Computed values

[r2SCAN + spin-orbit coupling] orthorhombic Fr₃MnO₄ [#44]: μ_orb of Mn (spins ∥ [1 0 −0.44]) = -0.024 μ_B, orbital magnetic moment of manganese with spins along [102] = -0.022 μ_B
[r²SCAN] orthorhombic La₃PtSi₂ [#62]: main component Vzz of the EFG tensor at Pt = 49.0 ×10²¹ V/m², η of the EFG at Pt = 0.30
[r²SCAN] tetragonal Zr₆PtZn [#139]: main component Vzz of the EFG tensor at Pt = -6.16 ×10²¹ V/m², η of the EFG at Pt = 0.00
[HSE06 + spin-orbit coupling] rhombohedral CaBi₂Te₄ [#166], hole carriers: Seebeck coefficient (1e+21 cm⁻³ doping, 300 K) = 17 μV/K
[r²SCAN] AgSbSe2 [I41/amd], 121Sb Mössbauer spectrum: Sb Mössbauer quadrupole coupling constant e²qQ = -2.21 mm/s, main component Vzz of the EFG tensor at Sb = 5.03 ×10²¹ V/m²
[GW (G0W0 from r2SCAN)] rhombohedral V₂Mo₂O₁₁ [#166]: calculated E_gap = 1.41 eV
[r²SCAN] trigonal Sc₄Pt₂Zn₃ [#164]: main component Vzz of the EFG tensor at Pt = 4.88 ×10²¹ V/m², η of the EFG at Pt = 0.00
[r2SCAN+rVV10] tetragonal Tl₂CuAuSe₄ [#82], recoil-free γ-ray resonance absorption by gold-197: quadrupole splitting (QS) at the Au site = -0.25 mm/s, main component Vzz of the EFG tensor at Au = -2.38 ×10²¹ V/m², η of the EFG at Au = 0.00